- AlN3Zr4 [Pm-3m]: TM average DOS within approximately ±0.2 eV of the Fermi level 0.360 states/eV per atom
- Ca3F8Pb [Pm-3m], (001) biaxial strain, ε = +0.8%: HSE06+BSE binding energy of the lowest zero-momentum exciton 1.441 eV, excitation energy of the lowest-lying bright excitonic state 5.571 eV, refractive index at 589 nm including excitonic effects 1.682
- MoPtRhTa [Pmmm]: PET-OMat-S (machine-learned potential) (remark: without LO-TO splitting) highest optical phonon frequency at Γ 201 cm-1
- Mg5ZnTe2SSe3 [P1]: DFT-r2SCAN direction-averaged optical dielectric constant 4.799, polarization-averaged long-wavelength refractive index 2.191
- AlCoMnRu [F-43m]: DFT-HSE06 (remark: doubtful) E_form -0.34 eV per atom
- AlGaSe4Sr [P4/nbm]: PBEsol+D3(BJ) E_form -1.13 eV per atom
- Cu3Hf2In6La [C2/m]: SOGGA cell volume per atom 19.9 Å^3/atom
- Cs3TaO2S2 [Imm2], at 1.5 GPa: DFT-r2SCAN (remark: without LO-TO splitting) highest optical phonon frequency at Γ 857 cm-1